Computed values

crystal	symmetry	method	reflectivity for light of wavelength 450 nm [%]	reflectivity for light of wavelength 550 nm [%]	reflectivity for light of wavelength 633 nm [%]	reflectivity for light of wavelength 650 nm [%]
In3Se	#166	r2SCAN+rVV10	67	66	65	66
ZnCu2Pt	#123	r2SCAN	56	63	69	70